DFT results

BaAg₂Cd₂ in I4/mmm was studied in DFT (PBE), where its crystallographic density D_x equals 6.91 g/cm3, its E_compound − E_competing phases equals -3 meV/atom, its cohesive energy E_c equals 1.93 eV per atom and its DOS at the Fermi level equals 0.45 per eV per atom.
Within r2SCAN meta-GGA, Ti₂Pb₂C in P6₃/mmc is found to have a crystallographic density D_x of 9.18 g/cm3, a cohesive energy E_c of 4.96 eV per atom and a DOS at the Fermi level of 0.731 per eV per atom.
FeCo3 in P4/mmm was studied in r2SCAN meta-GGA, where its crystallographic density D_x equals 8.63 g/cm3, its E_compound − E_competing phases equals 14 meV/atom, its cohesive energy E_c equals 4.81 eV per atom and its DOS at the Fermi level equals 0.72 per eV per atom.
Within r2SCAN meta-GGA, AcPtSi in I41md is found to have a crystallographic density D_x of 10.47 g/cm3, an E_compound − E_competing phases of -60 meV/atom, a cohesive energy E_c of 5.80 eV per atom and a DOS at the Fermi level of 0.61 per eV per atom.
2H-barium manganese trioxide in P6₃/mmc was studied in r2SCAN+U+rVV10, where its crystallographic density D_x equals 5.93 g/cm3 and its E_compound − E_competing phases equals 9 meV/atom. Experiment gives BaMnO3 (β, hexagonal, P63/mmc) a density of 6.07 g/cm³ (pycnometry).
Bi₂Ge₂PoTe₄ in P3m1 was studied in vdW-DF-cx, where its crystallographic density D_x equals 7.70 g/cm3.
Au₂SiTe in P4̄m2 was studied in r2SCAN+rVV10, where its crystallographic density D_x equals 8.87 g/cm3, its cohesive energy E_c equals 3.71 eV per atom and its DOS at the Fermi level equals 0.147 per eV per atom.
Sc₅Rh in Cmcm was studied in DFT (PBE), where its crystallographic density D_x equals 4.05 g/cm3, its cohesive energy E_c equals 4.70 eV per atom and its DOS at the Fermi level equals 1.37 per eV per atom.
KAuPb in P63/mmc was studied in r2SCAN meta-GGA, where its crystallographic density D_x equals 8.37 g/cm3, its E_compound − E_competing phases equals 151 meV/atom, its cohesive energy E_c equals 2.56 eV per atom and its DOS at the Fermi level equals 0.48 per eV per atom.
Within r2SCAN meta-GGA, NiAs-type RhBi is found to have a crystallographic density D_x of 12.30 g/cm3, an E_compound − E_competing phases of -23 meV/atom, a cohesive energy E_c of 4.03 eV per atom and a DOS at the Fermi level of 0.60 per eV per atom. In the lab, it shows a density of 12.65 g/cm³ (pycnometric).
Within r2SCAN meta-GGA, UNi₂Si₂ in P4/nmm is found to have a crystallographic density D_x of 9.22 g/cm3, an E_compound − E_competing phases of -102 meV/atom, a cohesive energy E_c of 5.52 eV per atom and a DOS at the Fermi level of 0.55 per eV per atom.
hexagonal SrNiO3 in P63/mmc was studied in r2SCAN meta-GGA, where its crystallographic density D_x equals 5.44 g/cm3 and its cohesive energy E_c equals 4.93 eV per atom.